SiCF2 (space group P3m1)
functional: r²SCAN
total magnetic moment per atom: 0.00 μB/atom

trigonal LiThCuAs2 (space group P3m1)
functional: r²SCAN
calculated electronic band gap: 0.76 eV

molybdenum selenide (MoSe<sub>3</sub>) (space group P2<sub>1</sub>/m)
functional: r²SCAN+rVV10
mean atomic volume: 21.8 Å³/atom

lithium copper silicide (LiCu<sub>2</sub>Si) (space group Fm-3m)
functional: PBE
ρ: 5.63 g/cm3
energy above the convex hull of competing phases: -48 meV per atom
energy of cohesion: 3.53 eV per atom
electronic density of states at the Fermi level N(E<sub>F</sub>): 0.23 per eV per atom